Simulation summary

Calculations on the Σ11 (332)[1-10] symmetric tilt grain boundary in bcc Ta with PBEsol + Landauer transport (remark: the same calculation in r2SCAN missed its lab check) yield a specific resistance of 0.677 fΩ m², a mean electron reflection probability of 54.5 % and a Landauer conductance per area of 0.8038 ×10¹⁵ S/m². With PBEsol + Landauer transport, we obtain for the asymmetric 48.2° grain boundary (5 -7 1)/(-1 -1 1) (Σ15) in fluorite AuAl2 (remark: the same calculation in r2SCAN missed its lab check on pure metals' clean boundaries) a specific resistance of 1.40 fΩ m², a mean electron reflection probability (incident from the (5 -7 1) grain) of 50.0 %, a mean electron reflection probability (incident from the (-1 -1 1) grain) of 52.2 % and a Landauer conductance per area of 0.3659 ×10¹⁵ S/m². With PBEsol + SOC + Landauer transport, we obtain for the (213) twin boundary in C11b WSi2 (remark: the same calculation in r2SCAN missed its lab check on pure metals' clean boundaries; sensitive to the cell, as the crystal has few channels) a specific resistance of 16.6 fΩ m², a mean electron reflection probability of 71.9 % and a Landauer conductance per area of 0.04339 ×10¹⁵ S/m². With LAK + Landauer transport, we obtain for the asymmetric 26.5° grain boundary (7 -12 4)/(-13 -6 2) (Σ19) in CsCl-type RuAl (remark: the same calculation in r2SCAN missed its lab check on pure metals' clean boundaries; a form of nearly equal energy has another resistance) a specific resistance of 1.40 fΩ m², a mean electron reflection probability (incident from the (7 -12 4) grain) of 65.5 %, a mean electron reflection probability (incident from the (-13 -6 2) grain) of 64.9 % and a Landauer conductance per area of 0.4664 ×10¹⁵ S/m². With r2SCAN + Landauer transport, we obtain for the (40-43)[1-210] symmetric tilt grain boundary in hcp Ru (remark: this method missed its lab check) a specific resistance of 0.679 fΩ m², a mean electron reflection probability of 51.5 % and a Landauer conductance per area of 0.7580 ×10¹⁵ S/m². Calculations on the Σ57 (871)[-111] symmetric tilt grain boundary in bcc Mo with r2SCAN + Landauer transport (remark: this method missed its lab check) yield a specific resistance of 0.575 fΩ m², a mean electron reflection probability of 40.2 % and a Landauer conductance per area of 0.6979 ×10¹⁵ S/m². Calculations on the asymmetric 105° (3 -1 -4)/(-1 -5 4) boundary in a C54-type TiSi2 bicrystal (lattice parameters ordered a < b < c) with LAK + Landauer transport (remark: the same calculation in r2SCAN missed its lab check on pure metals' clean boundaries) yield a specific resistance of 2.39 fΩ m², a mean electron reflection probability (incident from the (3 -1 -4) grain) of 60.4 %, a mean electron reflection probability (incident from the (-1 -5 4) grain) of 59.7 % and a Landauer conductance per area of 0.2517 ×10¹⁵ S/m². With LAK + Landauer transport, we obtain for the Σ7 (21-30)[0001] symmetric tilt grain boundary in AlB2-type TiB2 (remark: the same calculation in r2SCAN missed its lab check on pure metals' clean boundaries) a specific resistance of 2.42 fΩ m², a mean electron reflection probability of 46.7 % and a Landauer conductance per area of 0.1927 ×10¹⁵ S/m². Calculations on the asymmetric 48.9° grain boundary (1 -4 0)/(-10 -2 7) (Σ51) in CsCl-type IrAl with r2SCAN + Landauer transport (remark: this method missed its lab check on pure metals' clean boundaries; may not be converged) yield a specific resistance of 8.89 fΩ m², a mean electron reflection probability (incident from the (1 -4 0) grain) of 74.1 %, a mean electron reflection probability (incident from the (-10 -2 7) grain) of 73.3 % and a Landauer conductance per area of 0.08295 ×10¹⁵ S/m². With r2SCAN + Landauer transport, we obtain for the W/W2N/W sandwich with bcc (110) leads and ~10 Å of melt-quenched W2N (mean over 3 small models, layers listed bottom up, close-packed rows aligned) (remark: this method missed its lab check on sharp joins of pure metals; a learned potential made the glass; the film has reacted with the leads) a specific resistance of 3.70 fΩ m². Calculations on the Σ5 (210)[001] symmetric tilt grain boundary in C11b MoSi2 with LAK + Landauer transport (remark: the same calculation in r2SCAN missed its lab check on pure metals' clean boundaries; sensitive to the cell, as the crystal has few channels) yield a specific resistance of 7.88 fΩ m², a mean electron reflection probability of 44.9 % and a Landauer conductance per area of 0.05699 ×10¹⁵ S/m². Calculations on the (11-26) boundary between twin-related grains of WC-type MoP with r2SCAN + Landauer transport (remark: this method missed its lab check on pure metals' clean boundaries) yield a specific resistance of 1.69 fΩ m², a mean electron reflection probability of 55.2 % and a Landauer conductance per area of 0.3266 ×10¹⁵ S/m². With LAK + Landauer transport, we obtain for the Σ3 (552)/(112)[1-10] asymmetric tilt grain boundary in fcc Cu (remark: the same calculation in r2SCAN missed its lab check) a specific resistance of 0.0979 fΩ m², a mean electron reflection probability (incident from the (552) grain) of 10.9 %, a mean electron reflection probability (incident from the (112) grain) of 9.11 % and a Landauer conductance per area of 1.023 ×10¹⁵ S/m². Calculations on the Σ3 (110) twist grain boundary in fcc Al with r2SCAN + Landauer transport (remark: this method missed its lab check) yield a specific resistance of 0.406 fΩ m², a mean electron reflection probability of 35.6 % and a Landauer conductance per area of 0.8787 ×10¹⁵ S/m². With r2SCAN + Landauer transport, we obtain for the Σ3 (22-1)/(001)[1-10] ATGB in CsCl-type RhAl (remark: this method missed its lab check on pure metals' clean boundaries) a specific resistance of 3.84 fΩ m², a mean electron reflection probability (incident from the (22-1) grain) of 60.9 %, a mean electron reflection probability (incident from the (001) grain) of 65.1 % and a Landauer conductance per area of 0.1642 ×10¹⁵ S/m². With LAK + Landauer transport, we obtain for the asymmetric 61.9° grain boundary (1 -5 5)/(-7 -1 1) (Σ17) in fluorite PtAl2 (remark: the same calculation in r2SCAN missed its lab check on pure metals' clean boundaries; may depend on the cell's size; a form of nearly equal energy has another resistance) a specific resistance of 1.32 fΩ m², a mean electron reflection probability (incident from the (1 -5 5) grain) of 53.8 %, a mean electron reflection probability (incident from the (-7 -1 1) grain) of 55.6 % and a Landauer conductance per area of 0.4136 ×10¹⁵ S/m².